Simulation summary

amorphous Si71B21Ca8 oxide by r2SCAN+rVV10 (remark: a learned potential made the glass) -> mass per unit volume 2.237 g/cm³, E-modulus 52.3 GPa, average cation coordination number 3.96, average bond distance 1.674 Å, per-atom formation energy -2.91 eV/atom
amorphous Si<sub>28</sub>C<sub>35</sub>N<sub>37</sub> (3.314 g/cm3) by r2SCAN (remark: a learned potential made the glass) -> total dielectric constant (electronic + ionic) 10.6
amorphous Si<sub>0.54</sub>Al<sub>0.46</sub>O<sub>0.641</sub>N<sub>0.753</sub> by r2SCAN+rVV10 (remark: a learned potential made the glass) -> mass per unit volume 2.935 g/cm³, E-modulus 188 GPa, average cation coordination number 4.13, average bond distance 1.774 Å, per-atom formation energy -2.00 eV/atom
amorphous 43.9La<sub>2</sub>O<sub>3</sub>·56.1SiO<sub>2</sub> by a learned potential -> density (d) 5.027 g/cm³, number density 66.45 atoms/nm³, average cation coordination number 6.031
amorphous 54.1PbO·37.8BaO·8.1Bi<sub>2</sub>O<sub>3</sub> by r2SCAN with HSE06's shift (remark: a learned potential made the glass) -> theoretical optical band gap (Tauc) 2.54 eV, n(633 nm) 2.235
amorphous Ga<sub>20</sub>Ge<sub>35</sub>Sb<sub>15</sub>Te<sub>30</sub> by r2SCAN+rVV10 (remark: a learned potential made the glass) -> mass per unit volume 5.471 g/cm³, E-modulus 44.1 GPa, CN_avg 3.44, average bond distance 2.630 Å, per-atom formation energy -0.0107 eV/atom
amorphous 43.9Ta<sub>2</sub>O<sub>5</sub>·56.1ZrO<sub>2</sub> by r2SCAN+rVV10 (remark: a learned potential made the glass) -> mass per unit volume 6.822 g/cm³, E-modulus 102 GPa, average cation coordination number 5.98, average bond distance 2.035 Å, per-atom formation energy -3.25 eV/atom
amorphous SiO<sub>1.24</sub>N<sub>0.507</sub> by r2SCAN (remark: a learned potential made the glass) -> total dielectric constant (electronic + ionic) 4.92
Fe<sub>51</sub>Co<sub>17</sub>B<sub>32</sub> glass by r2SCAN (remark: a learned potential made the glass) -> mass per unit volume 7.323 g/cm³, CN_avg 11.9, average bond distance 2.384 Å, per-atom formation energy -0.0360 eV/atom
amorphous Ge27S50Te23 by r2SCAN with HSE06's shift (remark: a learned potential made the glass) -> n(1550 nm) 2.472
amorphous Si<sub>0.65</sub>B<sub>0.35</sub>O<sub>0.562</sub>N<sub>0.842</sub> by r2SCAN with HSE06's shift (remark: a learned potential made the glass) -> theoretical optical band gap (Tauc) 4.58 eV, n(633 nm) 1.800
amorphous Sb<sub>40</sub>Te<sub>12</sub>S<sub>48</sub> by r2SCAN+rVV10 (remark: a learned potential made the glass) -> mass per unit volume 4.476 g/cm³, E-modulus 18.9 GPa, CN_avg 2.50, average bond distance 2.575 Å, per-atom formation energy -0.171 eV/atom